DFT results

compound  symmetry  functional  V/N [Å3/atom]
Sr2ZrRuO6  I4/m  DFT-PBEsol  12.8